Calculated properties

r2SCAN meta-GGA gives TiCaN2 (100) in Pmmn (film thickness 5.4 Å) a theoretical smallest direct gap of 2.007 eV.

HSE06 hybrid DFT gives GaLaSe2 (110) in Pmc2_1 (film thickness 10.2 Å) a theoretical smallest direct gap of 1.351 eV.

HSE06 hybrid DFT predicts that the (010) surface of InGaP2 in Pmc21 (13.9 Å film) has a theoretical smallest direct gap of 1.942 eV. Experimentally, bulk Ga0.5In0.5P (alloy, F-43m) has a band gap of 1.9 eV (298 K, direct, random alloy (disordered Ga/In)).

HSE12s gives a sheet of Nb3TeI7 in P3m1 (2 layers) a theoretical smallest direct gap of 0.721 eV.

HSE12 gives a (001)-oriented film of AgBS2 (thickness t ≈ 9 Å (ordered-cell indices), Se substitution at the outermost S sites) a theoretical smallest direct gap of 3.035 eV.

vdW-DF2 predicts that Si3Ge2Sn (010) in Cm (d_slab = 8.0 Å, hydrogen termination) has a theoretical smallest direct gap of 1.273 eV.

HISS predicts that PtTl2Cl4Br2 in I4/mmm has a theoretical smallest direct gap of 3.165 eV and a hole mass (harmonic mean over directions) of 1.040 m_e.

r2SCAN meta-GGA gives ZnHg2S3 (100) in Cmc2_1 (film thickness 6.0 Å) a theoretical smallest direct gap of 1.931 eV.